fluorite-type MgF2, -3% uniaxial strain along [110] by DFT (PBE) → frequency of the lowest Γ-point optical mode (negative values denote imaginary frequencies) 180.6 cm-1
O3-NaCoO2 in R-3m, at 15 GPa by DFT (PBE) (remark: doubtful) → average electron effective mass 1.14 mₑ
SnZrS4, 2D sheet by DFT (PBE) → ΔE_f -0.91 eV per atom
Ga2InAl2N5 in No. 160, +2% biaxial strain in the (0001) plane by SevenNet-l3i5 (machine-learned potential) → energy relative to the unstrained structure 11.59 meV per atom, avg. in-plane stress (+ = tension) 9.064 GPa
HgMgSe2 in No. 156 by PBE+D3 (remark: without LO-TO splitting) → highest-frequency Γ mode without LO–TO splitting 281 cm-1
Ta3VS10 in No. 25, at 1 GPa by optB88-vdW → average volume per atom 21.8 Å³ per atom
TiSiO4 in No. 5 by DFT (PBEsol) → calculated direct gap E_g,dir 3.517 eV
TaNbSe5 in No. 8 by DFT (PBE) → average volume per atom 31.9 Å³ per atom
Sn4S7Se in Pm, -1.5% uniaxial strain along [100] by PBE+D3(BJ) → longest center-to-vertex distance in the Sn coordination polyhedron 2.692 Å, average lateral strain 0.414 %
Cd2SSe in No. 156 by DFT (r2SCAN) (remark: doubtful: it includes the strain energy of another functional's geometry) → ΔE_f -0.76 eV per atom
K2CuGaF6 in No. 225, at 3 GPa by PET-OMat-S (machine-learned potential) → average volume per atom 13.8 Å³ per atom
HgPbSeTe in No. 160 by PBE0 (remark: doubtful: the step to a band edge, which was taken from another method's bands, may not hold here) → calculated energy gap 1.31 eV